Simulation summary

InSb (F-43m) with Be replacing 6.25% of the In atoms (9.0×10²⁰ cm⁻³), ordered doping with neutral centers, lattice parameters constrained to undoped r2SCAN+rVV10 values, excluding spin-orbit coupling; TASK on r2SCAN geometries (remark: not checked against measurements); VBM energy of the doped crystal relative to the pristine VBM, after alignment at the host cores 0.057 eV; valence-band-edge spectral weight after doping 97 %; atom-projected weight of Be at the valence band edge EV 0.6 %; dopant-induced CB edge shift (host-core reference) 0.121 eV; CBM spectral weight 99 %; beryllium character of the conduction band edge 2.2 %
P63mc phase of GaN incorporating 2.7×10²¹ Hf atoms per cm³ in place of 6.25% of its Ga atoms, without spin-orbit coupling, periodic arrangement of neutral dopant atoms, undoped bulk r2SCAN cell dimensions; r2SCAN meta-GGA (remark: not checked against measurements); VBM energy of the doped crystal relative to the pristine VBM, after alignment at the host cores -0.120 eV; valence-band-edge spectral weight after doping 82 %; atom-projected weight of Hf at the valence band edge EV 0.5 %; dopant-induced CB edge shift (host-core reference) -0.066 eV; CBM spectral weight 97 %; hafnium character of the conduction band edge 1.2 %
InAlP2 (P-4m2) with Ge on 12.5% of the In sites (1.4×10²¹ cm⁻³), ordered alloy, periodic array of neutral dopants, at the undoped r2SCAN lattice, no spin-orbit coupling; HSE06 on r2SCAN geometries (remark: not checked against measurements); VBM energy of the doped crystal relative to the pristine VBM, after alignment at the host cores -0.053 eV; valence-band-edge spectral weight after doping 96 %; atom-projected weight of Ge at the valence band edge EV 0.8 %; VBM spin splitting (minority − majority) 0.030 eV; dopant-induced CB edge shift (host-core reference) -0.091 eV; CBM spectral weight 97 %
AlSb (F-43m) with Ge replacing 3.12% of the Al atoms (5.4×10²⁰ cm⁻³), ordered doping with neutral centers, lattice parameters constrained to undoped r2SCAN+rVV10 values, excluding spin-orbit coupling; HSE06 on r2SCAN geometries (remark: not checked against measurements); VBM energy of the doped crystal relative to the pristine VBM, after alignment at the host cores -0.016 eV; valence-band-edge spectral weight after doping 100 %; atom-projected weight of Ge at the valence band edge EV 0.6 %; VBM spin splitting (minority − majority) 0.012 eV; dopant-induced CB edge shift (host-core reference) 0.010 eV; CBM spectral weight 85 %
AlN (P63mc) with O on 6.25% of the N sites (3.0×10²¹ cm⁻³), periodic array of neutral dopants, at the undoped r2SCAN lattice, no spin-orbit coupling; HSE06 on r2SCAN geometries (remark: not checked against measurements; its carriers are neither clearly free nor bound); VBM energy of the doped crystal relative to the pristine VBM, after alignment at the host cores -0.142 eV; valence-band-edge spectral weight after doping 96 %; atom-projected weight of O at the valence band edge EV 1.5 %
rutile GeO2 (P42/mnm) with F on 3.12% of the O sites (2.2×10²¹ cm⁻³), periodic array of neutral dopants, at the undoped r2SCAN lattice, no spin-orbit coupling; LAK on r2SCAN geometries (remark: not checked against measurements); VBM energy of the doped crystal relative to the pristine VBM, after alignment at the host cores -0.090 eV; valence-band-edge spectral weight after doping 97 %; atom-projected weight of F at the valence band edge EV 0.4 %; dopant-induced CB edge shift (host-core reference) -0.184 eV; CBM spectral weight 98 %; fluorine character of the conduction band edge 0.8 %
BAs (F-43m) with Ge on 6.25% of the B sites (2.3×10²¹ cm⁻³), periodic array of neutral dopants, at the undoped r2SCAN lattice, no spin-orbit coupling; r2SCAN meta-GGA (remark: not checked against measurements); VBM energy of the doped crystal relative to the pristine VBM, after alignment at the host cores -0.061 eV; valence-band-edge spectral weight after doping 98 %; atom-projected weight of Ge at the valence band edge EV 4.1 %; dopant-induced CB edge shift (host-core reference) -0.209 eV; CBM spectral weight 95 %; germanium character of the conduction band edge 9.0 %
Cd-substituted GaAlAs2 (P-4m2, 12.5% of the Al sublattice, dopant concentration 1.4×10²¹ cm⁻³), neutral dopants arranged periodically in an ordered alloy, fixed undoped r2SCAN cell, without spin-orbit interaction; LAK on r2SCAN geometries (remark: not checked against measurements); VBM energy of the doped crystal relative to the pristine VBM, after alignment at the host cores 0.215 eV; valence-band-edge spectral weight after doping 85 %; atom-projected weight of Cd at the valence band edge EV 5.7 %; dopant-induced CB edge shift (host-core reference) 0.068 eV; CBM spectral weight 97 %; cadmium character of the conduction band edge 0.5 %
BAs (F-43m) with Si on 3.12% of the B sites (1.1×10²¹ cm⁻³), periodic array of neutral dopants, at the undoped r2SCAN lattice, no spin-orbit coupling; HSE06 on r2SCAN geometries (remark: not checked against measurements); VBM energy of the doped crystal relative to the pristine VBM, after alignment at the host cores -0.044 eV; valence-band-edge spectral weight after doping 99 %; atom-projected weight of Si at the valence band edge EV 1.2 %; dopant-induced CB edge shift (host-core reference) -0.134 eV; CBM spectral weight 99 %; silicon character of the conduction band edge 4.2 %
α-Ga2O3 (R-3c) with a 6.25% Sb fraction on the Ga sublattice (2.6×10²¹ cm⁻³), without spin-orbit coupling, periodic arrangement of neutral dopant atoms, undoped bulk r2SCAN cell dimensions; r2SCAN meta-GGA (remark: not checked against measurements); VBM energy of the doped crystal relative to the pristine VBM, after alignment at the host cores -0.046 eV; valence-band-edge spectral weight after doping 94 %; atom-projected weight of Sb at the valence band edge EV 0.7 %
tantalum-doped 2H-MoS2 (P63/mmc) at a doping level of 5.8×10²⁰ atoms/cm³ (3.12% Mo-site substitution), bulk layered material, ordered neutral dopants, lattice constants fixed at pristine r2SCAN+rVV10 values, SOC neglected; LAK on r2SCAN+rVV10 geometries (remark: not checked against measurements); VBM energy of the doped crystal relative to the pristine VBM, after alignment at the host cores 0.064 eV; valence-band-edge spectral weight after doping 96 %; atom-projected weight of Ta at the valence band edge EV 2.1 %; dopant-induced CB edge shift (host-core reference) 0.027 eV; CBM spectral weight 97 %; tantalum character of the conduction band edge 0.3 %
Bi-doped In2O3 (Ia-3, 4.8×10²⁰ cm⁻³, 1.56% of In sites substituted), neutral dopant in a periodic supercell, site coordinated by 6 O, undoped r2SCAN lattice parameters, site symmetry -3, without SOC; r2SCAN meta-GGA (remark: not checked against measurements; another form is close in energy, and other methods may prefer it); VBM energy of the doped crystal relative to the pristine VBM, after alignment at the host cores -0.013 eV; valence-band-edge spectral weight after doping 99 %; atom-projected weight of Bi at the valence band edge EV 0.1 %
heavily doped Ge (Fd-3m) with Pb substituting for 0.781% of the host atoms (3.4×10²⁰ cm⁻³), periodically repeated neutral dopants, lattice constants fixed at the undoped r2SCAN values, no SOC, L-point conduction band edge; TASK on r2SCAN geometries (remark: not checked against measurements); VBM energy of the doped crystal relative to the pristine VBM, after alignment at the host cores 0.026 eV; valence-band-edge spectral weight after doping 98 %; atom-projected weight of Pb at the valence band edge EV 1.6 %; dopant-induced CB edge shift (host-core reference) 0.000 eV; CBM spectral weight 99 %; lead character of the conduction band edge 0.8 %
InP (F-43m) with Sc replacing 3.12% of the In atoms (6.1×10²⁰ cm⁻³), ordered doping with neutral centers, lattice parameters constrained to undoped r2SCAN+rVV10 values, excluding spin-orbit coupling; TASK on r2SCAN geometries (remark: not checked against measurements); VBM energy of the doped crystal relative to the pristine VBM, after alignment at the host cores -0.070 eV; valence-band-edge spectral weight after doping 96 %; atom-projected weight of Sc at the valence band edge EV 2.2 %; dopant-induced CB edge shift (host-core reference) 0.059 eV; CBM spectral weight 95 %; scandium character of the conduction band edge 0.1 %
AlAs (F-43m) with Ge replacing 3.12% of the Al atoms (6.8×10²⁰ cm⁻³), without spin-orbit coupling, periodic arrangement of neutral dopant atoms, undoped bulk r2SCAN cell dimensions; HSE06 on r2SCAN geometries (remark: not checked against measurements); VBM energy of the doped crystal relative to the pristine VBM, after alignment at the host cores -0.016 eV; valence-band-edge spectral weight after doping 100 %; atom-projected weight of Ge at the valence band edge EV 0.7 %; VBM spin splitting (minority − majority) 0.014 eV; dopant-induced CB edge shift (host-core reference) -0.023 eV; CBM spectral weight 99 %